GdScReH6 (space group F-43m), element: H / a learned potential, harmonic, on a structure that the potential relaxed and DFT didn't / lowest optical phonon at Γ (negative if imaginary) by a learned potential 149 cm⁻¹ / highest phonon at Γ without the LO shift by a learned potential 1876 cm⁻¹ / lowest phonon among the waves that double the cell (negative if imaginary) by a learned potential 67 cm⁻¹ / most imaginary phonon (negative, or 0 if there is none) by a learned potential 0 cm⁻¹ / top of the phonon spectrum by a learned potential 1881 cm⁻¹ / mean phonon frequency by a learned potential 739 cm⁻¹
Au3InSb2 (space group P-62m, no. 189) / a learned potential, harmonic, on a structure that the potential relaxed and DFT didn't / lowest optical phonon at Γ (negative if imaginary) by a learned potential 40 cm⁻¹ / highest phonon at Γ without the LO shift by a learned potential 180 cm⁻¹ / lowest phonon among the waves that double the cell (negative if imaginary) by a learned potential 26 cm⁻¹ / most imaginary phonon (negative, or 0 if there is none) by a learned potential 0 cm⁻¹ / top of the phonon spectrum by a learned potential 180 cm⁻¹ / mean phonon frequency by a learned potential 92 cm⁻¹
Ti4NiH5 (space group Imm2, no. 44), element: H / a learned potential, harmonic, on a structure that the potential relaxed and DFT didn't / lowest optical phonon at Γ (negative if imaginary) by a learned potential 112 cm⁻¹ / highest phonon at Γ without the LO shift by a learned potential 1433 cm⁻¹ / lowest phonon among the waves that double the cell (negative if imaginary) by a learned potential 19 cm⁻¹ / most imaginary phonon (negative, or 0 if there is none) by a learned potential 0 cm⁻¹ / top of the phonon spectrum by a learned potential 1435 cm⁻¹ / mean phonon frequency by a learned potential 744 cm⁻¹
Pt4CuGaGe (space group P4/mmm, no. 123) / a learned potential, harmonic, on a structure that the potential relaxed and DFT didn't / lowest optical phonon at Γ (negative if imaginary) by a learned potential 71 cm⁻¹ / highest phonon at Γ without the LO shift by a learned potential 256 cm⁻¹ / lowest phonon among the waves that double the cell (negative if imaginary) by a learned potential 39 cm⁻¹ / most imaginary phonon (negative, or 0 if there is none) by a learned potential 0 cm⁻¹ / top of the phonon spectrum by a learned potential 269 cm⁻¹ / mean phonon frequency by a learned potential 145 cm⁻¹
Ru2CuSb (space group Fm-3m, no. 225), element: Sb / PET-OMAD, harmonic (on a structure that the potential relaxed and DFT didn't) / lowest optical phonon at Γ (negative if imaginary) by a learned potential 153 cm⁻¹ / highest phonon at Γ without the LO shift by a learned potential 212 cm⁻¹ / lowest phonon among the waves that double the cell (negative if imaginary) by a learned potential 76 cm⁻¹ / most imaginary phonon (negative, or 0 if there is none) by a learned potential 0 cm⁻¹ / top of the phonon spectrum by a learned potential 238 cm⁻¹ / mean phonon frequency by a learned potential 159 cm⁻¹
LiH3SeO5 (space group P1, no. 1) / a learned potential, harmonic, on a structure that the potential relaxed and DFT didn't / lowest optical phonon at Γ (negative if imaginary) by a learned potential 104 cm⁻¹ / highest phonon at Γ without the LO shift by a learned potential 3072 cm⁻¹ / lowest phonon among the waves that double the cell (negative if imaginary) by a learned potential 48 cm⁻¹ / most imaginary phonon (negative, or 0 if there is none) by a learned potential 0 cm⁻¹ / top of the phonon spectrum by a learned potential 3115 cm⁻¹ / mean phonon frequency by a learned potential 804 cm⁻¹
La2AsN (space group I-42d, no. 122) / PET-OMat, harmonic (on a structure that the potential relaxed and DFT didn't) / lowest optical phonon at Γ (negative if imaginary) by a learned potential 71 cm⁻¹ / highest phonon at Γ without the LO shift by a learned potential 435 cm⁻¹ / lowest phonon among the waves that double the cell (negative if imaginary) by a learned potential -42 cm⁻¹ / most imaginary phonon (negative, or 0 if there is none) by a learned potential -42 cm⁻¹ / top of the phonon spectrum by a learned potential 481 cm⁻¹
ScRe4Si2 (space group Cmmm, no. 65), element: Sc / a learned potential, harmonic, on a structure that the potential relaxed and DFT didn't / lowest optical phonon at Γ (negative if imaginary) by a learned potential 139 cm⁻¹ / highest phonon at Γ without the LO shift by a learned potential 506 cm⁻¹ / lowest phonon among the waves that double the cell (negative if imaginary) by a learned potential 42 cm⁻¹ / most imaginary phonon (negative, or 0 if there is none) by a learned potential 0 cm⁻¹ / top of the phonon spectrum by a learned potential 511 cm⁻¹ / mean phonon frequency by a learned potential 211 cm⁻¹